rutile TiO2 with 1 Al for Ti and 1 F for O in 8 formula units, lowest arrangement found, stress-free, space group Cm, the ideal rutile cell's axes a ≤ b, single domain at 0 K and fixed strain by LDA (remark: the same calculation in r2SCAN+rVV10 missed its lab check; undoped rutile TiO2 comes out much too soft) -> smallest principal value of the zero-frequency dielectric tensor 69.2, median eigenvalue of the static permittivity tensor εs 94.0, ε_static (largest eigenvalue) 121
TiO2:Ge (rutile, 1 Ge_Ti in 8 f.u.), (110) film clamped to the lattice of SnO2, space group P1, the ideal rutile cell's axes a ≤ b, single domain at 0 K and fixed strain by LDA (remark: the same calculation in r2SCAN+rVV10 missed its lab check; for one orientation of the dopants; the cell is polar, so this may be a frozen ferroelectric's response; undoped rutile TiO2 comes out much too soft) -> smallest principal value of the zero-frequency dielectric tensor 53.9, median eigenvalue of the static permittivity tensor εs 64.5, ε_static (largest eigenvalue) 263
TiO2 in its rutile form, (110) film clamped to the lattice of WO2, space group Imma, the ideal rutile cell's axes a ≤ b, single domain at 0 K and fixed strain by PBEsol (remark: the same calculation in r2SCAN+rVV10 missed its lab check; undoped rutile TiO2 comes out much too soft) -> smallest principal value of the zero-frequency dielectric tensor 31.1, median eigenvalue of the static permittivity tensor εs 75.7, ε_static (largest eigenvalue) 90.9
rock-salt MgO supercell with 4 of its 16 Mg atoms replaced by Be, lowest arrangement found, stress-free, space group Pmn21, pseudocubic axes a ≤ b ≤ c, single domain at 0 K and fixed strain by PBEsol (remark: the same calculation in r2SCAN+rVV10 missed its lab check; r2SCAN+rVV10 misses the rise in permittivity seen in real (Be,Mg)O films) -> smallest principal value of the zero-frequency dielectric tensor 8.49, median eigenvalue of the static permittivity tensor εs 9.10, ε_static (largest eigenvalue) 9.44
RP-structured Ca3Zr2O7, (001) film at 0% biaxial strain, space group Cmc21, the ideal Ruddlesden-Popper cell's axes a ≤ b, single domain at 0 K and fixed strain by LDA (remark: not checked against measurements) -> smallest principal value of the zero-frequency dielectric tensor 23.5, median eigenvalue of the static permittivity tensor εs 25.7, ε_static (largest eigenvalue) 26.7
perovskite (SrTiO3)_8 containing 3 Sr-site Y and 3 Ti-site Al, single SQS realization, relaxed to zero stress then held at constant strain, P1 symmetry, a ≤ b ≤ c in the pseudocubic frame, monodomain state at 0 K by PBEsol (remark: the same calculation in r2SCAN+rVV10 missed its lab check; the cell is polar, so this may be a frozen ferroelectric's response; omits the quantum motion that keeps real SrTiO3 non-polar) -> smallest principal value of the zero-frequency dielectric tensor 44.6, median eigenvalue of the static permittivity tensor εs 93.8, ε_static (largest eigenvalue) 118
8-formula-unit CaTiO3 perovskite supercell with 4 Zr substituted for Ti, single SQS realization, relaxed to zero stress then held at constant strain, P1 symmetry, a ≤ b ≤ c in the pseudocubic frame, monodomain state at 0 K by r²SCAN+rVV10 with PBEsol's Born charges and ε∞ (remark: this method missed its lab check; the cell is polar, so this may be a frozen ferroelectric's response; r2SCAN+rVV10 overestimates undoped CaTiO3's permittivity) -> smallest principal value of the zero-frequency dielectric tensor 39.8, median eigenvalue of the static permittivity tensor εs 44.7, ε_static (largest eigenvalue) 72.4
8-formula-unit anatase TiO2 supercell with 4 Sn substituted for Ti, SQS, no configurational averaging, zero-stress cell, space group: P2221, axes: ideal anatase, a ≤ b, single domain, strain-clamped, 0 K by LDA (remark: the same calculation in r2SCAN+rVV10 missed its lab check) -> smallest principal value of the zero-frequency dielectric tensor 13.9, median eigenvalue of the static permittivity tensor εs 39.8, ε_static (largest eigenvalue) 51.4
PrAlO3 (perovskite), R-3c, relaxed at zero stress, pseudocubic axes a ≤ b ≤ c, monodomain, mechanically clamped response at 0 K by LDA -> smallest principal value of the zero-frequency dielectric tensor 20.0, median eigenvalue of the static permittivity tensor εs 20.1, ε_static (largest eigenvalue) 27.9
KNbO3 (perovskite), R3m, relaxed at zero stress, pseudocubic axes a ≤ b ≤ c, monodomain, mechanically clamped response at 0 K by PBEsol (remark: the same calculation in r2SCAN+rVV10 missed its lab check; the cell is polar, so this may be a frozen ferroelectric's response; one mode may be slightly unstable) -> smallest principal value of the zero-frequency dielectric tensor 30.9, median eigenvalue of the static permittivity tensor εs 52.5, ε_static (largest eigenvalue) 53.0
rutile TiO2 with 2 La for Ti and 1 O vacancy in 8 formula units, lowest arrangement found, (110) film clamped to the lattice of SnO2, space group P1, the ideal rutile cell's axes a ≤ b, single domain at 0 K and fixed strain by r²SCAN+rVV10 with PBEsol's Born charges and ε∞ (remark: this method missed its lab check; the rutile cell is probably only metastable; the rutile cell is partly reconstructed; functionals disagree on how polar it is; for one orientation of the dopants; undoped rutile TiO2 comes out much too soft) -> smallest principal value of the zero-frequency dielectric tensor 15.7, median eigenvalue of the static permittivity tensor εs 22.4, ε_static (largest eigenvalue) 37.4
rutile TiO2 with 1 Al for Ti and 1 interstitial H in 8 formula units, lowest arrangement found, (110) film clamped to the lattice of SnO2, space group P1, the ideal rutile cell's axes a ≤ b, single domain at 0 K and fixed strain by LDA (remark: the same calculation in r2SCAN+rVV10 missed its lab check; the cell is polar, so this may be a frozen ferroelectric's response; undoped rutile TiO2 comes out much too soft) -> smallest principal value of the zero-frequency dielectric tensor 49.8, median eigenvalue of the static permittivity tensor εs 50.0, ε_static (largest eigenvalue) 65.7
TiO2 in the rutile structure with Er on 2 of the Ti sites and 1 O site left vacant in 8 formula units, clamped single-domain crystal at 0 K, lowest-energy atomic arrangement found, optimized at zero stress, space group Imm2, referred to ideal rutile axes a ≤ b by PBEsol (remark: the same calculation in r2SCAN+rVV10 missed its lab check; undoped rutile TiO2 comes out much too soft) -> smallest principal value of the zero-frequency dielectric tensor 14.4, median eigenvalue of the static permittivity tensor εs 42.8, ε_static (largest eigenvalue) 47.5
TiO2 in the rutile structure with Ga on 2 of the Ti sites and 1 O site left vacant in 8 formula units, lowest-energy configuration found, (110) film epitaxially strained to MoO2, space group P1, ideal rutile axes with a ≤ b, single domain at 0 K and constant strain by r²SCAN+rVV10 with PBEsol's Born charges and ε∞ (remark: this method missed its lab check; for one orientation of the dopants; the cell is polar, so this may be a frozen ferroelectric's response; undoped rutile TiO2 comes out much too soft) -> smallest principal value of the zero-frequency dielectric tensor 29.3, median eigenvalue of the static permittivity tensor εs 37.2, ε_static (largest eigenvalue) 50.9
rutile TiO2 supercell (8 formula units) with 1 Y and 1 Sb substituting for Ti atoms, lowest arrangement found, stress-free, space group C2/m, the ideal rutile cell's axes a ≤ b, single domain at 0 K and fixed strain by r²SCAN+rVV10 with PBEsol's Born charges and ε∞ (remark: this method missed its lab check; functionals disagree on whether it's polar; undoped rutile TiO2 comes out much too soft) -> smallest principal value of the zero-frequency dielectric tensor 25.1, median eigenvalue of the static permittivity tensor εs 141, ε_static (largest eigenvalue) 147
TiO2:Ge (rutile, 1 Ge_Ti in 8 f.u.), (110) film biaxially strained by +2%, C2/m structure, indexed on the parent rutile cell with a ≤ b, single domain, clamped at constant strain, 0 K by r²SCAN+rVV10 with PBEsol's Born charges and ε∞ (remark: this method missed its lab check; functionals disagree on whether it's polar; for one orientation of the dopants; the soft mode is very sensitive to the pseudopotentials; undoped rutile TiO2 comes out much too soft) -> smallest principal value of the zero-frequency dielectric tensor 130, median eigenvalue of the static permittivity tensor εs 366, ε_static (largest eigenvalue) 1500
Ruddlesden-Popper Sr3Ti2O7 with 1 La for Sr and 1 Al for Ti in 2 formula units, lowest arrangement found, stress-free, space group Pm, the ideal Ruddlesden-Popper cell's axes a ≤ b, single domain at 0 K and fixed strain by LDA (remark: the same calculation in r2SCAN+rVV10 missed its lab check; a very soft mode makes the permittivity uncertain along one axis; functionals disagree on whether it's polar; its symmetry isn't settled) -> smallest principal value of the zero-frequency dielectric tensor 28.4, median eigenvalue of the static permittivity tensor εs 62.7, ε_static (largest eigenvalue) 147
rutile TiO2 supercell (8 formula units) with 1 Al and 1 P substituting for Ti atoms, lowest in energy of the configurations sampled, zero-stress P1 structure, undistorted rutile axes a ≤ b, monodomain at 0 K with strain held fixed by r²SCAN+rVV10 with PBEsol's Born charges and ε∞ (remark: this method missed its lab check; the cell is polar, so this may be a frozen ferroelectric's response; undoped rutile TiO2 comes out much too soft) -> smallest principal value of the zero-frequency dielectric tensor 26.6, median eigenvalue of the static permittivity tensor εs 45.2, ε_static (largest eigenvalue) 49.3
Sc-doped, O-deficient anatase TiO2 (4 Sc_Ti + 2 V_O in 8 f.u.), lowest-energy configuration found, relaxed to zero stress, space group C2/m, parent anatase axes with a ≤ b, single domain at 0 K and constant strain by PBEsol (remark: the same calculation in r2SCAN+rVV10 missed its lab check; the anatase cell is partly reconstructed) -> smallest principal value of the zero-frequency dielectric tensor 13.1, median eigenvalue of the static permittivity tensor εs 14.0, ε_static (largest eigenvalue) 21.3
perovskite GdScO3, (001) film at +3% biaxial strain, space group Cc, pseudocubic axes a ≤ b, single domain at 0 K and fixed strain by PBEsol (remark: not checked against measurements) -> smallest principal value of the zero-frequency dielectric tensor 18.5, median eigenvalue of the static permittivity tensor εs 20.3, ε_static (largest eigenvalue) 22.4
4-formula-unit SrTiO3 perovskite supercell with 1 Ba substituted for Sr, stress-free, space group Pmm2, pseudocubic axes a ≤ b ≤ c, single domain at 0 K and fixed strain by LDA (remark: the same calculation in r2SCAN+rVV10 missed its lab check; a lower form of the perovskite cell exists; a very soft mode makes the permittivity uncertain along one axis; functionals disagree over twofold along one direction; the cell is polar, so this may be a frozen ferroelectric's response; its symmetry isn't settled; omits the quantum motion that keeps real SrTiO3 non-polar) -> smallest principal value of the zero-frequency dielectric tensor 234, median eigenvalue of the static permittivity tensor εs 432, ε_static (largest eigenvalue) 2990
SrCeO3 (perovskite), Pnma, relaxed to zero stress, pseudocubic a ≤ b ≤ c, monodomain, T = 0 K, strain held fixed by LDA -> smallest principal value of the zero-frequency dielectric tensor 20.3, median eigenvalue of the static permittivity tensor εs 21.3, ε_static (largest eigenvalue) 31.0
a (001) superlattice of rutile TiO2 and ZrO2, 5 and 1 cation planes in turn, stress-free, space group Cmcm, the ideal rutile cell's axes a ≤ b, single domain at 0 K and fixed strain by PBEsol (remark: the same calculation in r2SCAN+rVV10 missed its lab check; the rutile cell can't hold a distortion that may lower it; a very soft mode makes the permittivity uncertain normal to the layers; functionals disagree over twofold along one direction; undoped rutile TiO2 comes out much too soft) -> smallest principal value of the zero-frequency dielectric tensor 55.5, median eigenvalue of the static permittivity tensor εs 165, ε_static (largest eigenvalue) 1590
rutile TiO2 with 1 Zr for Ti in 8 formula units, stress-free, space group C2/m, the ideal rutile cell's axes a ≤ b, single domain at 0 K and fixed strain by LDA (remark: the same calculation in r2SCAN+rVV10 missed its lab check; undoped rutile TiO2 comes out much too soft) -> smallest principal value of the zero-frequency dielectric tensor 134, median eigenvalue of the static permittivity tensor εs 152, ε_static (largest eigenvalue) 243